gold iridium selenide AuIrSe$_{2}$ (space group R-3m) by r2SCAN + SOC => valence spin splitting 0.00 meV, valence spin splitting coefficient α 0.00 eV Å, conduction spin splitting 0.00 meV, conduction spin splitting coefficient α 0.00 eV Å
thallium strontium cerium sulfide Tl$_{2}$SrCeS$_{4}$ (space group P2/m) by r2SCAN + SOC => valence spin splitting 0.00 meV, valence spin splitting coefficient α 0.00 eV Å, conduction spin splitting 0.00 meV, conduction spin splitting coefficient α 0.00 eV Å